DFT results

Compound, Space group, Case, Method, Remark, Result
rhombohedral Sc₂TeSe, R3̄m, -, HSE, doubtful: it includes the strain energy of another functional's geometry, formation energy -1.52 eV per atom
zinc-blende GaSb, F-43m, "Zr substituting for Ga, 1 in 16", HSE, doubtful, net spin moment of the cell 0.252 μB; largest spin moment on one atom 0.161 μB
Mg2SSe, Pmmn, "(010) surface, 10.6 Å film", GGA-PBEsol, -, mean distance to the nearest neighbour 2.597 Å; distance between the film's outermost nuclei 8.330 Å; shortest distance between two atoms 2.522 Å
Zn4STe3, P-43m, -, GGA-PBEsol, -, formation energy -0.46 eV per atom
trigonal Zr₃Si₅C₈, P3m1, "Ge_C (site 5 of 8), substitution level 1/24", HSEsol, -, calculated widest gap near the Fermi level 0.977 eV; calculated gap between filled and empty levels 0.977 eV
tetragonal Ir₂PdGa₃(110) surface, P4/mmm, slab thickness = 10.3 Å, r²SCAN+D3(BJ)+SOC, -, surface energy 1.85 J/m²
CdHgS2, R3m, "(11-20) surface, 8.3 Å film", SCAN, doubtful: it includes the strain energy of another functional's geometry, surface energy 0.33 J/m²
La4N2O3, C2/m, "(010) surface, 3.7 Å film", HSE12, -, ionization potential 3.56 eV